Computed values

At the GFN1-xTB (tight binding) level, ordered GaP0.5As0.5 (space group R3m, no. 160) (ordered, space group R3m, 12% unlike pairs) shows a volume of 23.3 Å³ per atom.

According to PBE+D3(BJ), ordered BiSbSe1.5Te1.5 (space group Pm, no. 6) has a volume of 29.8 Å³ per atom.